DFT results

- Cl-terminated m-HfO<sub>2</sub>(-111) (9.2 Cl nm⁻²), ligand transfer Cl* + Hacac → acac* + HCl, which hands acac to a top Hf atom (originally bonded to 4 O and 3 Cl), simulation cell with a 1.31 nm² cross-section parallel to the surface: rev-vdW-DF2//r²SCAN+rVV10 (remark: r2SCAN+rVV10 missed its lab check on barriers; a far lower form of the product probably exists; a higher saddle may lie on the way; a lower path may exist; includes the strain of a crowded layer) reverse barrier (from the adsorbed products) 0.81 eV
- rebonded SB steps on clean Si(001)-(2×1), reaction C2H2(g) → C2H2* (addition to dangling bonds; one C atom bonds to each site) at two neighbouring rebonded atoms at a step's foot (bare Si and bare Si), cell cross-section 4.73 nm² parallel to the surface: HSE06-D3(BJ)//r²SCAN+rVV10 (remark: r2SCAN+rVV10 missed its lab check on barriers; a barrierless path may exist; a higher saddle may lie on the way; a lower path may exist; a structure isn't fully relaxed; the saddle may be that of another motion; the steps were kept buckled, though a level form with spins is lower in some methods) reverse barrier 2.50 eV
- a regular Al-O bond near the interface of Al2SiO5 on GaN(0001), 1.4 Å into the amorphous Al2SiO5 from interface 1, the Ga face, (0001), of GaN against Al2SiO5, total charge 0, reaction: among the atoms of Al-O + HF, a step that breaks O-H, O-Al, O-Al, Al-F, Al-O and Al-F and forms O-H, Al-O, Al-F and Al-O: DFT-r2SCAN (remark: one path at one site in one model; a more direct path may be much lower; an end point may not be fully relaxed; more than one step, with one saddle converged; the path dips below its end; not checked against measurements) reverse barrier 0.68 eV
- O vacancy close to the SiO<sub>2</sub>/GaN interface for the two polar orientations of GaN, 1.1 Å into the amorphous SiO2 from interface 2, the N face, (000-1), of GaN against SiO2, total charge 0, reaction: Si-Si + H2O → Si-OH + H-Si: DFT-r2SCAN (remark: one path at one site in one model; an end point may not be fully relaxed; the path dips below its end; not checked against measurements) reverse barrier 1.57 eV, reaction energy (final less initial state) 0.43 eV
- oxygen vacancy near the HfO<sub>2</sub>/Ge(001) interface, 1.2 Å into the amorphous HfO2 from interface 1, the upper (001) face of Ge against HfO2, total charge +1, reaction: H in the O vacancy → the vacancy + H on a nearby anion: HISS (remark: one path at one site in one model; the products have a lower arrangement; not checked against measurements) reverse barrier 0.58 eV, reaction energy (final less initial state) -0.15 eV
- an N dangling bond (backed by two Si) near the interface of Si3N4 on the polar faces of Al0.25Ga0.75N, 2.4 Å into the amorphous Si3N4 from interface 2, the N face, (000-1), of Al0.25Ga0.75N against Si3N4, total charge 0, reaction: N-H + H′2 → N-H′ + HH′: DFT-HSE06 (remark: one path at one site in one model; an end point may not be fully relaxed; more than one step, with one saddle converged; the path dips below its end; not checked against measurements) reverse barrier 1.13 eV
- a regular C-C bond near the interface of SiO2 on the polar faces of 4H-SiC (model 4), 1.1 Å into the 4H-SiC from interface 1, the Si face, (0001), of 4H-SiC against SiO2, total charge +1, reaction: among the atoms of C-H-C, a step that breaks C-H and forms C-C and O-H: HISS (remark: one path at one site in one model; a more direct path may be much lower; the products have a lower arrangement; not checked against measurements) reverse barrier 1.20 eV
- V_O near the SiO<sub>2</sub>/relaxed Si<sub>0.25</sub>Ge<sub>0.75</sub>(001) interface, 1.4 Å into the amorphous SiO2 from interface 1, total charge 0, reaction: Si-Si + H2 → Si-H + H-Si: r²SCAN+rVV10 (remark: one path at one site in one model; the products have a lower arrangement; not checked against measurements) reverse barrier 1.81 eV